According to RPBE//rev-vdW-DF2, adsorbed NO on the Si/Ti-terminated (0001) surface of Ti5Si3 (in-plane cell area 1.44 nm²) (remark: not checked against measurements) has an average E_ads at 2.1 adsorbates/nm², negative for exothermic adsorption of -3.58 eV, an average E_ads at 2.8 adsorbates/nm², negative for exothermic adsorption of -3.18 eV and an average E_ads at 3.5 adsorbates/nm², negative for exothermic adsorption of -2.90 eV.

According to DFT-r2SCAN, Se-doped β-Ga2O3 (C2/m, 1.11% of O sites substituted, 6.3×10²⁰ cm⁻³) (periodic neutral dopants, site beside 3 Ga (1 of them tetrahedral), r2SCAN lattice of the undoped material, SOC not included) (remark: not checked against measurements) has an Ω_cell × rms electron–dopant matrix element M_kk′ for k and k′ 0.56 Å⁻¹ apart at 0.92 eV from the band edge of 21 eV Å³.

According to r2SCAN+rVV10, the removal of one surface atom as TiI(g) on TiN(100) surface carrying 5.6 adsorbed iodine atoms per nm², with no adsorbates beforehand (surface area of 0.71 nm² per cell) (remark: not checked against measurements; an upper bound) has an energy cost of removal at the easiest site found, with any ligands abstracted from the surface of 7.82 eV.

At the G0W0@ωB97X-D3(BJ)//ωB97X-D3(BJ) level, gaseous IrCp(CO)(NMe3) (name: carbonyl(cyclopentadienyl)(trimethylamine)iridium) (remark: not checked against measurements) shows a negative of the energy of occupied level 1 relative to vacuum, counted from the highest, degenerate levels grouped of 6.0 eV, a negative of the energy of occupied level 2 relative to vacuum, counted from the highest, degenerate levels grouped of 7.0 eV, a negative of the energy of occupied level 3 relative to vacuum, counted from the highest, degenerate levels grouped of 7.7 eV, a negative of the energy of occupied level 4 relative to vacuum, counted from the highest, degenerate levels grouped of 8.5 eV, a negative of the energy of occupied level 5 relative to vacuum, counted from the highest, degenerate levels grouped of 9.2 eV and a negative of the energy of occupied level 6 relative to vacuum, counted from the highest, degenerate levels grouped of 9.8 eV.

At the ωB97M-V//ωB97X-D3(BJ) level, the protolytic elimination of HCl from HfCl3I + HI to form HfCl2I2 in the gas phase (remark: this method missed its lab check on transition metals' reaction enthalpies) shows a ΔH of reaction at 298 K of 18.7 kJ mol⁻¹, a Gibbs free energy of reaction at 100 °C and 1 bar of 19.6 kJ mol⁻¹, a Gibbs free energy of reaction at 200 °C and 1 bar of 20.2 kJ mol⁻¹, a Gibbs free energy of reaction at 300 °C and 1 bar of 20.7 kJ mol⁻¹ and a Gibbs free energy of reaction at 400 °C and 1 bar of 21.3 kJ mol⁻¹.

According to HSE06 on r2SCAN geometries, an O atom (bonded to 1 In and 3 Zn; 3.37 Å from the defect) at an O vacancy holding one H (charge -1; as H on metal; the missing O was bonded to 3 In and 1 Zn; nearest metals Zn at 1.7 Å, In at 1.9 Å, In at 2.7 Å, Zn at 3.1 Å and In at 3.2 Å) in amorphous In-Ga-Zn oxide (In:Ga:Zn = 5:1:6) (remark: such values missed their lab check; a learned potential made the glass; metals trap two of the electrons, and in HSE06 such forms are almost never as stable as charge +1) has a C_Q(¹⁷O) of -1.89 MHz.

At the PBEsol on r2SCAN geometries level, Ge impurity in cubic Al2Au (Fm-3m) (chemical potentials bounded by the elemental phases or spontaneous vacancy formation, competing compounds not considered) (remark: the same calculation in r2SCAN missed its lab check) shows an equilibrium activation energy Q for diffusion via Al vacancies in the Au-rich limit, measured from its lowest-energy site of 1.97 eV and an Al-rich equilibrium activation enthalpy of diffusion via V_Al, with its most stable site as the zero of energy of 3.42 eV.

According to PBEsol on HSE06 geometries, an O vacancy with added N (charge -1; 6.8 Å into the amorphous In3GaZn2O8 from the interface; nearest its centre are N at 0.0 Å, In at 2.1 Å and In at 2.1 Å) in a stack of bilayer of a-Al2O3 on top of a-In3GaZn2O8 (remark: atoms' shifts narrowly missed their lab check; one small model of the interface; includes a wider rearrangement of the stack) has a defect-induced initial-state In 3d binding-energy shift for one atom 2.1 Å from the defect center (lower-valued of 2 site types at that distance) of -0.23 eV, an initial-state In 3d BE shift due to the defect for the atom with the higher of 2 distinct values 2.1 Å from its center of -0.05 eV, a defect-induced initial-state In 3d binding-energy shift for one atom 2.2 Å from the defect center (lower-valued of 2 site types at that distance) of -0.30 eV, an initial-state In 3d BE shift due to the defect for the atom with the higher of 2 distinct values 2.2 Å from its center of -0.11 eV, an initial-state O 1s binding energy shift due to the defect, for a single atom 2.7 Å from the defect centre of -0.36 eV and an initial-state O 1s binding energy shift due to the defect, for a single atom 2.8 Å from the defect centre of -0.01 eV.

At the TASK level, H-decorated N_Si near the interface of SiO2 on Si(001), interface model 2 (depth in Si = 8.3 Å, relative to interface 1) (remark: one site in one model; one charge is only metastable; the passivant doesn't stay bonded at the defect; the same calculation in HSE06 missed its lab check) shows an ε(+1/0) − E_VBM, Si of -0.85 eV.

According to DFT-PBEsol, the band of the Ga-O stretch of OH bonded to Ga (one mode per cell) at the reacting site before the step O-SiH2(NEt2)* + H2O → O-SiH2(OH)* + HNEt2 (earlier: SiH2(NEt2)2 binds at O-H and loses NEt2 as HNEt2) on amorphous InGaZnO4 with 6.9 OH/nm² (in-plane cell area of 1.2 nm²) (remark: such values missed their lab check in r2SCAN+rVV10; one small patch, and a learned potential made the glass) has a ν̃_harm of 587 1/cm.

At the r2SCAN+rVV10 on rev-vdW-DF2 geometries level, an ordered monolayer of the alcohol C8H18O (R-OH → RO* + ½ H2, R = octyl) on bare Al(111) (4.15 molecules per nm², 2 per cell) (remark: this kind of calculation missed its lab check; such changes were mostly too negative; a thicker slab binds a little more weakly) shows a work function change upon coating of -1.59 eV.

According to DFT-r2SCAN, a single Si vacancy in the near-interface region of HfO2 on (001)-oriented Si (d = 3.1 Å into Si, interface 1: upper Si(001)/HfO2) (remark: one site in one model; one charge is only metastable; the same calculation in HSE06 missed its lab check) has an ε(-1/-2) − E_VBM, Si of 0.78 eV.